According to RPBE//rev-vdW-DF2, splitting of CHCNCH* into co-products CHNC* and CH* on the (101̄1) face of ruthenium (remark: not checked against measurements) has a reaction energy (each species adsorbed separately) of -0.79 eV.
At the LAK on r2SCAN geometries level, 3C-SiC (F-43m) with Bi on 3.7% of the Si sites (1.8×10²¹ cm⁻³) (periodic array of neutral dopants, at the undoped r2SCAN lattice, no spin-orbit coupling) (remark: not checked against measurements) shows a band velocity relative to the undoped band's (corrected for the array's band folding, at the Fermi surface) of 0.97, a spectral weight kept by the unfolded band (at the Fermi surface) of 95 %, a share of the band on Bi (at the Fermi surface) of 6.4 % and a share of the band on the replaced atom before doping (at the Fermi surface) of 2.6 %.
According to rev-vdW-DF2//r2SCAN+rVV10, the etch step (*Si)SiCl3 + Cl(g) → *Si• + SiCl4(g) (Cl• breaking the last Si-Si back bond; once the site has reacted with 2 HCl) on Si(111):H with one H per top Si (A = 1.15 nm² per surface cell) (remark: r2SCAN+rVV10 missed its lab check on barriers; a barrierless path may exist; its electronic state is in doubt; semilocal DFT tends to lower or remove radicals' barriers; the path was followed in a higher electronic state; without the halogen atom's spin-orbit coupling) has a transition-state energy (relative to the separated reactants) of -0.24 eV.
According to LAK on r2SCAN geometries, an O atom (bonded to 1 In, 1 Ga and 1 Zn; 3.43 Å from the defect) at an O vacancy holding one H (charge -1; as H on metal; the missing O was bonded to 3 In; nearest metals In at 1.5 Å, In at 2.2 Å, Ga at 2.5 Å, In at 2.7 Å and In at 3.5 Å) in amorphous In-Ga-Zn oxide (In:Ga:Zn = 3:1:2) (remark: such values missed their lab check; a learned potential made the glass; it may ionize in a larger cell; metals trap two of the electrons, and in HSE06 such forms are almost never as stable as charge +1; includes a lasting rearrangement of the glass) has a quadrupole coupling C_Q of ¹⁷O of 2.83 MHz.
According to scalar-relativistic ωB97M-V, the Ti–Ir pair (neutral atoms, isolated) (lowest state identified, atoms colliding head-on, vs. initial relative kinetic energy) (remark: not checked against measurements) has a distance of closest approach (at 300 eV) of 0.846 Å, a distance of closest approach (at 1000 eV) of 0.632 Å and a distance of closest approach (at 3000 eV) of 0.4521 Å.
According to rev-vdW-DF2, cyclo-CCH(O)CH₂CH₂CCHCH₂CH adsorbed on Rh(211) has a net Bader charge on the adsorbate of -0.84 e, a work function change on adsorption (one adsorbate per 1.07 nm²) of -0.71 eV and a highest harmonic wavenumber of the adsorbate of 2957 cm-1.
According to ωB97M-V/SMD//B3LYP-D4, the aqueous-phase reaction of HF with Si(SiH₃)₂F-SiH₃ (Si cluster model) that breaks the Si-Si bond (3 additional explicit H₂O, etchant at 1 mol L⁻¹, associative reaction path) (remark: this method missed its lab check; the vibrations don't confirm a saddle) has a gas-phase electronic part of the Gibbs energy barrier at 25 °C of 97.3 kJ/mol, a continuum solvation part of the Gibbs energy barrier at 25 °C of -52.9 kJ/mol, a zero-point part of the Gibbs energy barrier at 25 °C of -0.1 kJ/mol, a thermal enthalpy part of the Gibbs energy barrier at 25 °C of 3.2 kJ/mol and an entropic (-TΔS) part of the Gibbs energy barrier at 25 °C of 42.3 kJ/mol.
According to transition-state theory on r2SCAN+rVV10, the reaction O-[C6H11]* + HfCp(NMe2)3 → O-Hf(C5H5)(NMe2)2* + [C6H11]NMe2 (HfCp(NMe2)3 = (cyclopentadienyl)tris(dimethylamido)hafnium) at a full inhibitor layer of 3-hexyne (bound by hexyne + H* → C6H11*; 2.5 per nm²) on a-HfO₂ with a surface OH coverage of 6.7 per nm² (1.19 nm² surface unit cell, gas-phase pressure of 10 Pa) (remark: not checked against measurements; a higher saddle may lie on the way; an unconfirmed saddle; one patch of a glass that a learned potential made; with estimated vibrations) has a log10 of the prefactor of the reaction from the adsorbed state in s⁻¹ (250 °C) of 8.1 and a log10 of the rate constant of the reaction from the adsorbed state in s⁻¹ (250 °C) of -13.8.
According to CCSD(T)//ωB97X-D3(BJ), gaseous BF2Cl (name: chlorodifluoroborane) (remark: not checked against measurements; the ion is at best metastable) has an adiabatic electron affinity of -0.22 eV and an anion vertical detachment energy of 1.52 eV.
According to PBEsol (partly with r2SCAN force constants) + T-matrix and Boltzmann transport, a C-on-O substitution (C_O) in c-In₂O₃ (q = -1, 1 unpaired spin, defect density 1e20 cm⁻³, without phonon-carrier scattering) (remark: the same calculation in r2SCAN missed its lab check on dopants that give free carriers; the defect's scattering is probably a little low; leaves out scattering by the defect's spin or reorientation; the change in the bonds probably reaches beyond the atoms calculated) has a lattice thermal conductivity at 200 K of 18.3 W/(m K), a lattice thermal conductivity at 400 K of 8.47 W/(m K) and a lattice thermal conductivity at 600 K of 5.76 W/(m K).
According to TASK on r2SCAN geometries, InP (F-43m) with Mg on 6.25% of the In sites (1.2×10²¹ cm⁻³) (periodic array of neutral dopants, at the undoped r2SCAN+rVV10 lattice, no spin-orbit coupling) (remark: not checked against measurements) has a shift of the valence band edge on doping (aligned at the host's cores) of 0.052 eV, a spectral weight kept by the valence band edge of 99 %, a share of the valence band edge on Mg of 0.4 %, a shift of the conduction band edge on doping (aligned at the host's cores) of 0.176 eV, a spectral weight kept by the conduction band edge of 95 % and a share of the conduction band edge on Mg of 0.3 %.
According to transition-state theory on optB88-vdW//r2SCAN+rVV10, the reaction O-H* + Si(NCO)4 → O-Si(NCO)3* + HNCO on a-SiO₂ with a surface OH coverage of 4.1 per nm² (1.45 nm² surface unit cell, gas-phase pressure of 10 Pa) (remark: r2SCAN+rVV10 missed its lab check on sticking probabilities; one patch of a glass that a learned potential made; the adsorbed and transition states count from slightly different forms of the surface; the slab has a lower form) has a Arrhenius activation energy of the reaction from the adsorbed state (250 °C) of 1.34 eV and a log10 of the rate constant of the reaction from the adsorbed state in s⁻¹ (250 °C) of -0.8.
At the rev-vdW-DF2 level, the F-transfer step from adsorbed CFCO to the Cu(111) surface, CFCO* → CCO* + F* (remark: not checked against measurements) shows a reaction energy (each species adsorbed separately) of -1.49 eV.
According to RPBE, the Si adatom on Ru/Si-terminated Pnma Ru2Si(010) (ideal bulk termination) (remark: not checked against measurements; this ideal face wouldn't be stable in equilibrium) has an effective formation energy (against the bulk, stoichiometric crystal at 300 °C) of -0.06 eV.
At the RPBE//rev-vdW-DF2 level, C₂H₅ adsorbed on the Al-terminated (110) surface of γ-TiAl (remark: the same calculation in rev-vdW-DF2 missed its lab check) shows a formation energy (against CH4(g) and H2(g)) of 1.73 eV.
At the r2SCAN level, Rh on Ge's site in zinc-blende GeSi [F-43m] shows a Bader charge of the Rh atom (defect charge +1) of -1.24 e, a Bader charge of the Rh atom (defect charge 0) of -1.35 e and a Bader charge of the Rh atom (defect charge -1) of -1.47 e.
According to ωB97M-V/C-PCM//B3LYP-D4, the aqueous cleavage of the B-O bond of [B(OH)F2-OSiH3]⁻ (a cluster model of borosilicate glass) by HF with H3O⁺ (3 further explicit waters, etchant at 1 mol/L, its parts already together, dissociative path) (remark: this method missed its lab check; no saddle was found, so a constrained structure stands in for it) has a Gibbs energy of the second transition state relative to the separated reactants (B-F forms and H transfer, 25 °C) of 19.0 kJ/mol.
According to ωB97M-V//ωB97X-D3(BJ), gaseous Ti(NH3) (name: amminetitanium) (remark: the singlet is spin-contaminated, so the true gap is probably about twice this) has an electronic energy of the singlet relative to the triplet of 0.45 eV.
According to r2SCAN, an O atom (neighbours In at 2.13 Å (which has 4 O), In at 2.13 Å (5 O), Zn at 2.17 Å (4 O), In at 2.27 Å (5 O); 2.28 Å from the defect) at an O vacancy (charge +2; the missing O was bonded to 3 In and 1 Ga; nearest metals In at 2.4 Å, In at 2.6 Å, Ga at 2.7 Å, In at 3.0 Å and Zn at 3.6 Å) in amorphous InGaZnO4 of low density (4.75 g/cm³) (remark: not checked against measurements; a learned potential made the glass; the structure isn't a minimum in HSE06; includes a lasting rearrangement of the glass; without the cell's charged background, about 0.2 eV higher per unit of positive charge; with the core hole its sign may differ) has an initial-state O 1s binding-energy shift (relative to its element's mean in the defect-free film) of 0.69 eV and an initial-state O 1s binding-energy shift (relative to the same atom without the defect) of 0.69 eV.
According to r2SCAN, a Si DB backed by three O atoms near the Si₀.₇₅Ge₀.₂₅(001)/SiO₂ interface, Si₀.₇₅Ge₀.₂₅ strained to Si (3.6 Å into the amorphous SiO2 from interface 2, total charge 0, reaction: Si• + HCl → Si-Cl + H) (remark: one path at one site in one model; the released atom ends up bonded, not free; an end point may not be fully relaxed; the path dips below its start; not checked against measurements) has a reaction energy (final less initial state) of -1.35 eV.
At the HSE06 on r2SCAN+rVV10 geometries level, the rutile polymorph of TiO₂ (epitaxial (001) film with 25% of the coherent strain on SnO₂, space group I212121) (remark: not checked against measurements; its symmetry isn't settled) shows a calculated band gap of 3.42 eV.
According to PBEsol ΔSCF on r2SCAN geometries, an O atom (bonded to 1 Ti at 1.79 Å and 1 Hf at 1.99 Å with an angle of 148°; bonded to the added Ti; 4.2 Å into the monoclinic HfO2(010) from the electrode's outer plane) at Ti on Hf's site (3.3 Å into the monoclinic HfO2(010) from the electrode's outer plane) in a stack of monoclinic HfO2(010) between TiN(001) electrodes (remark: atoms' shifts narrowly missed their lab check; one small model of the interface; the stack has a lower, rebuilt form; includes a wider rearrangement of the stack; the oxide's binding energies are probably too high) has a core-level O 1s binding energy (from the Fermi level, calibrated to one measured line) of 530.95 eV.
At the ωB97M(2)//PBE0-D3(BJ) level, the gas-phase reaction PMe2(NEt2) → PMe2 + NEt2 (remark: not checked against measurements) shows a bond dissociation enthalpy at 298 K of 294.8 kJ/mol.
At the rev-vdW-DF2 level, atomic I adsorbed on Sc/Si-terminated ScSi(010) (axes c < a < b) (remark: this method missed its lab check; the program warned about an electronic state) shows an adsorption energy (negative if bound) of -3.85 eV and a formation energy (against HI(g) and H2(g)) of -2.72 eV.
At the HSE06 on r2SCAN geometries level, an O atom (bonded to 3 Ga; 3.98 Å from the defect) at an O vacancy holding two H (charge 0; as two H on metals; the missing O was bonded to 4 Ga; nearest metals Ga at 1.8 Å, Ga at 2.1 Å, Ga at 2.2 Å, Ga at 2.3 Å and Ga at 3.2 Å) in Ga₂O₃ in the amorphous state (remark: such values missed their lab check; a learned potential made the glass) shows a quadrupole coupling C_Q of ¹⁷O of 5.61 MHz.
At the ωB97M-V without VV10//ωB97X-D3(BJ) level, gaseous TaF5(NH3) (name: amminepentafluorotantalum) (remark: not checked against measurements) shows a mean static electronic polarizability of 7.76 Å³.
At the transition-state theory on optB88-vdW//r2SCAN+rVV10 level, butanal adsorbed on hydroxylated monoclinic ZrO2(-111), with 4.5 bridging OH per nm² (1.33 nm² cell, gas at 10 Pa) (remark: not checked against measurements; includes a rearrangement of the surface) shows a log10 of the equilibrium fractional coverage by the intact molecule, ignoring reactions (250 °C) of -2.9.
According to r2SCAN with HSE06 band edges, P on O's site in Dy2O3 [Ia-3] (remark: the host's gap may be too narrow; this method missed its lab check; 4f levels left out) has a transition level above valence band (+1/-1) of 3.42 eV and a transition level below conduction band (+1/-1) of 2.03 eV.
At the rev-vdW-DF2 level, SiI2OC(CH3)(CHC(CH3)(O)) adsorbed on Ni/Si-terminated NiSi(111) (remark: some starts fell apart, so it may be short-lived) shows a net Bader charge on the adsorbate of -1.57 e, a work function change on adsorption (one adsorbate per 1.54 nm²) of -0.13 eV and a highest harmonic wavenumber of the adsorbate of 3062 cm-1.
According to rev-vdW-DF2, adsorbed layer of C atoms on Ni(111) (lateral cell area: 0.85 nm²) (remark: not checked against measurements; the surface itself rearranges; lies above a mixture of thinner and denser layers in rev-vdW-DF2) has a mean formation energy per adsorbate (7.1 per nm², against CH4(g) and H2(g)) of 1.57 eV.
At the ωB97X-D3(BJ) level, gaseous Ph⁺ (singlet, cation of: phenyl radical) shows a shortest C-C bond length of 1.320 Å, a longest C-C bond length of 1.426 Å and a C-H bond length of 1.083 Å.
According to r2SCAN+rVV10, the band of the Si-N stretch of NH2 bonded to Si (mixed with the motion of the slab's own bonds; 2 modes per cell) at the reacting site after the step N-H* + MoCl5 → N-MoCl4* + HCl on β-Si₃N₄(0001) with NH₂ and NH coverages of 6.0 and 6.0 nm⁻² (A_cell = 1.5 nm²) (remark: not checked against measurements; the product may have lower forms) has an infrared intensity (per cell, field normal to the surface) of 17 km/mol.